With r2SCAN+D3(BJ)-ATM, we obtain for Ag2TeI4 (space group I4/m, No. 87) a directionally averaged hole effective mass (harmonic mean) of 1.224 m0.

Calculations on RuTa2 (space group I4/mmm, No. 139) with hybrid DFT (HSE06) (remark: without LO-TO splitting) yield a top zone-centre optical mode of 216 1/cm.